* monoclinic ordered ZrS<sub>1.5</sub>Se<sub>0.5</sub> [C2/m]: DSH theoretical width of the largest electronic gap close to E<sub>F</sub> 1.639 eV, theoretical energy separation between the highest filled and lowest empty states 1.639 eV
* (100)-oriented B19 AuTi martensite surface, t<sub>film</sub> = 4.6 Å: PBEsol net spin moment 0.61 μ_B/atom
* monoclinic ordered MoP<sub>0.75</sub>As<sub>1.25</sub> [Cm], Se<sub>As</sub> (site 3 of 5), 1 in every 15 substituted: HSE06 DOS within ~0.4 eV of E<sub>F</sub> 0.202 states/eV per atom
* tetragonal Cu<sub>2</sub>MgPd<sub>9</sub> [P4/mmm], neutral Mg<sub>Pd</sub> (site 1 of 4), periodic cell with 48 atoms: r²SCAN mean outward relaxation of the nearest neighbours around the defect 0.005 Å, maximum host-atom displacement 0.116 Å
* monoclinic LuNbO<sub>4</sub> (lutetium niobate) [C2/m], (001) face, t<sub>film</sub> = 13.5 Å: HSE06 conduction band minimum below the vacuum level 3.62 eV
* rhombohedral Mg<sub>2</sub>O<sub>6</sub>WZn [R3], Ga<sub>Mg</sub> (site 2 of 2), 1 in every 8 substituted: LDA (remark: doubtful) total spin magnetic moment of the cell 0.001 Bohr magnetons, largest on-site spin moment 0.000 Bohr magnetons
* rhombohedral H<sub>6</sub>K<sub>2</sub>O<sub>6</sub>Pb [R-3], P<sub>O</sub>, 1 in every 24 substituted: r²SCAN (remark: doubtful: two programs disagree under PBEsol) largest on-site spin moment 0.132 Bohr magnetons
* Mg5LaAg4 [P4/mmm], neutral Ag-on-Mg antisite (site 2 of 3), 40-atom cell, from the pure elements: r²SCAN defect formation enthalpy ΔH<sub>f</sub> 0.08 eV
* tetragonal Ca<sub>8</sub>Sb<sub>5</sub>Te [I-4], As<sub>Sb</sub> (site 1 of 2), 1 in every 10 substituted: HSE06 energy of substitution -0.18 eV
* (001)-oriented tetragonal H<sub>4</sub>N<sub>2</sub>Sr surface [I4<sub>1</sub>/amd], t<sub>film</sub> = 5.5 Å: PET-MAD-S 1.6 (machine-learned potential) specific surface energy 0.42 J/m2
* monoclinic Mg<sub>2</sub>NiO<sub>4</sub>Zn [Pm]: SevenNet-0 (machine-learned potential) (remark: doubtful: the cell and its end members may not have kept one structure) mixing enthalpy with respect to P3m1 MgZnO<sub>2</sub> and P3m1 MgNiO<sub>2</sub> 32.31 meV per atom
* (110)-oriented tetragonal La<sub>2</sub>Mg<sub>5</sub>Y surface [I4/mmm], t<sub>film</sub> = 12.9 Å: PBEsol electron work function 3.38 eV
* trigonal PtSe<sub>2</sub>Te<sub>2</sub>Zr [P3m1], As<sub>Se</sub> (next to 3 Zr), 1 in every 8 substituted: LDA (remark: doubtful: it includes the strain energy of another functional's geometry) energy of substitution 1.12 eV
* (11-20)-oriented rhombohedral ordered Cd<sub>0.2</sub>Hg<sub>0.4</sub>Zn<sub>0.4</sub>Se surface [R3m], t<sub>film</sub> = 4.2 Å: HISS theoretical band gap 2.83 eV
* monoclinic GaGe<sub>7</sub>Ti<sub>4</sub> [C2], Si<sub>Ge</sub> (site 1 of 5), 1 in every 28 substituted: WC DOS within ~0.4 eV of E<sub>F</sub> 0.294 states/eV per atom
* ZnSnAsSb [Cc], (010) surface, 12.9 Å film: r²SCAN theoretical E<sub>g</sub>^dir 0.757 eV
* monoclinic ordered AlAs<sub>0.4</sub>Sb<sub>0.6</sub> [Cm], Si<sub>Sb</sub> (site 2 of 2), 1 in every 9 substituted: r2SCAN+SOC theoretical width of the largest electronic gap close to E<sub>F</sub> 0.927 eV, theoretical energy separation between the highest filled and lowest empty states 0.000 eV
* Heusler Cu<sub>2</sub>GdIn: N12 net spin moment 1.74 μ_B/atom
* rhombohedral AuBi<sub>2</sub>Te [R-3m]: SOGGA (remark: doubtful: it relaxed to a cell whose proportions differ from the given one's by over 8%) E<sub>form</sub> -0.08 eV atom⁻¹
* (110)-oriented tetragonal AgBSe<sub>2</sub> surface [I-42d], t<sub>film</sub> = 10.0 Å: r2SCAN+D3(BJ)-ATM ionisation energy 5.63 eV
* tetragonal Ag<sub>4</sub>Ba<sub>2</sub>GaZn<sub>3</sub> [P-4m2]: r²SCAN DOS within ~0.4 eV of E<sub>F</sub> 0.500 states/eV per atom
* tetragonal Au<sub>2</sub>Ba<sub>5</sub>Ga [I4/mcm], neutral Au<sub>Ga</sub>, periodic cell with 32 atoms: r²SCAN mean outward relaxation of the nearest neighbours around the defect 0.022 Å, maximum host-atom displacement 0.403 Å
* (010)-oriented orthorhombic AgCu<sub>5</sub> surface [Amm2], t<sub>film</sub> = 6.6 Å: r²SCAN DOS within ~0.2 eV of E<sub>F</sub> 0.267 states/eV per atom
* trigonal ordered InP<sub>0.375</sub>As<sub>0.625</sub> [P3m1], neutral V<sub>As</sub> (site 2 of 5), 48-atom supercell, referenced to the pure elements: r²SCAN (remark: doubtful) defect formation enthalpy ΔH<sub>f</sub> 2.70 eV
* RaMoF6 [R-3m]: HSE06 (remark: doubtful: the cells may differ in a second way, such as a distortion that only some of them made, so their differences needn't come from the stated change) theoretical width of the largest electronic gap close to E<sub>F</sub> 3.587 eV, theoretical energy separation between the highest filled and lowest empty states 2.171 eV
* (110)-oriented orthorhombic Ag<sub>3</sub>Au<sub>4</sub> surface [Immm], t<sub>film</sub> = 11.7 Å: EAM (force field) specific surface energy 0.95 J/m2
* GaPt<sub>2</sub>Y, film, in (10-10) orientation,, film thickness ~11 Å, plane indexed on the ordered lattice: HSE06 theoretical band gap 0.00 eV
* monoclinic ordered In<sub>0.75</sub>Ga<sub>0.25</sub>Se [Cm], atomically thin sheet, 1-layer slab: r2SCAN+D3(BJ) theoretical E<sub>g</sub>^dir 2.070 eV
* rhombohedral KLuO<sub>2</sub> [R-3m], neutral V<sub>Lu</sub>, periodic cell with 28 atoms: r²SCAN total spin magnetic moment of the cell 3 Bohr magnetons, largest on-site spin moment 0.337 Bohr magnetons
* GaO (gallium monoxide), film, in (110) orientation,, ~9 Å thick, outermost Ga replaced by In: PBEsol mean nearest-neighbour distance 1.918 Å, vertical distance between the top and bottom atoms 8.043 Å, distance from a substituent to the closest unsubstituted atom of the slab 2.122 Å
* monoclinic As<sub>2</sub>Se<sub>3</sub> (arsenic selenide) [C2/m], Ru<sub>As</sub> (6-fold site), 1 in every 12 substituted: r2SCAN+rVV10 (remark: doubtful: the moment doesn't fit the electron count, so bands are partly filled on this k-mesh) total spin magnetic moment of the cell 0.750 Bohr magnetons, largest on-site spin moment 0.396 Bohr magnetons
* BrH<sub>3</sub>O, neutral V<sub>Br</sub> in a sheet, periodic cell with 35 atoms: LDA theoretical width of the largest electronic gap close to E<sub>F</sub> 3.244 eV, theoretical energy separation between the highest filled and lowest empty states 0.739 eV